DFT results

| compound | space group | case | method | volume [Å³ per atom] |
|---|---|---|---|---|
| hexagonal Ti3Pb | P6_3/mmc | - | DFT (r2SCAN) | 18.4 |
| monoclinic ordered Si0.5Sn0.5 | Cm | at p = 6 GPa | DFT-PBEsol | 24.5 |
| tetragonal B2NP | P-4m2 | - | PET-OMAD-S (machine-learned potential) | 8.5 |
| tetragonal PbSe2 | P4_2/mnm | - | PET-OMat-S (machine-learned potential) | 32.2 |
| tetragonal ordered Si0.1Ge0.9 | I-4m2 | uniaxial strain ε = +1.6% along [110] | AM05 | 22.7 |
| orthorhombic SrCuO2 | - | (010) in-plane biaxial strain of -1% | hybrid DFT (HSE06) | 14.1 |
| hexagonal ScSeCl | P6_3mc | - | r2SCAN+D3(BJ) | 24.8 |
| monoclinic GaCl2Br | C2/m | at p = 4.5 GPa | PBEsol+D3(BJ) | 23.1 |